Calculated properties

DFT-PBEsol predicts that InGaSbAs (P3m1, no. 156) has an a-axis length of 4.293 Å, a unit-cell edge length c of 7.135 Å, a calculated density of 5.559 g/cm^3, a mean nearest-neighbour distance of 2.608 Å and a closest atom–atom distance of 2.577 Å.

PBEsol+D3 gives a two-dimensional crystal of hexagonal gallium telluride (N = 2 layers) a cleavage energy E_cl of 0.33 J/m^2.